{"compound": "TiV2W3N6", "space_group": "Imm2", "method": "DFT (r2SCAN)", "calculated band gap [eV]": 0.0}
{"compound": "Ba3Zr2TiO9", "space_group": "P4/mmm", "method": "hybrid DFT (HSE06)", "calculated band gap [eV]": 3.2}